DFT results

CuInF4 in C2/m, Sn substituting for In, 1 in 5 by MACE-MPA-0 (machine-learned potential) => substitution energy 0.06 eV
Al5As4Sb in R3m, Hg substituting for Al (site 1 of 5), 1 in 20 by DFT-PBEsol => substitution energy 1.22 eV
Al3As2Sb in Cm, Al-site Be (BeAl) (next to 3 As and 1 Sb), 1 out of 15 by PET-OMAD-S (machine-learned potential) => substitution energy 0.76 eV
SnSiGe2 in R3m, Sn-site Ga (GaSn), 1 out of 7 by DFT-PBE (remark: doubtful: it includes the strain energy of another functional's geometry) => substitution energy -0.23 eV
β-NbNO, O-site Cl (ClO), 1 out of 8 by SevenNet-0 (machine-learned potential) => substitution energy 3.35 eV
SnSi5 in P3m1, Sn-site As (AsSn), 1 out of 4 by DFT-r2SCAN => substitution energy -0.09 eV
Ti2NbN3 in I4/mmm, Nb-site Sn (SnNb), 1 out of 5 by DFT-r2SCAN => substitution energy 5.15 eV
In3Ga5N8 in P3m1, Ga-site Al (AlGa) (site 3 of 5), 1 out of 15 by PET-OMat-S (machine-learned potential) => substitution energy -1.76 eV
HfSSe in P-6m2, Te substituting for Se, 1 in 8 by MACE-MPA-0 (machine-learned potential) (remark: doubtful: it includes the strain energy of another functional's geometry) => substitution energy 0.80 eV
Ge3Si3N8 in Pm, Ge-site Sb (SbGe) (site 3 of 3), 1 out of 6 by PET-MAD-S 1.6 (machine-learned potential) => substitution energy 3.28 eV
MgGe2O5 in Pc, P substituting for O (site 2 of 10), 1 in 20 by DFT-PBE => substitution energy 4.93 eV
TaNb3O8 in Cmmm, O-site N (NO) (site 2 of 3), 1 out of 16 by DFT-PBE => substitution energy 2.50 eV
MoSSe in P-6m2, S-site As (AsS), 1 out of 8 by PET-OMAD-S+D3(BJ) (machine-learned potential) => substitution energy 1.55 eV
ZrTiC2 in R-3m, Zr-site Na (NaZr), 1 out of 7 by DFT-PBE => substitution energy 6.85 eV
Sc3In2N5 in C2/m, N-site C (CN) (site 1 of 3), 1 out of 15 by SevenNet-l3i5 (machine-learned potential) => substitution energy 2.35 eV
alpha-SrSi2, Si-site Pb (PbSi), 1 out of 16 by DFT-PBEsol => substitution energy 0.80 eV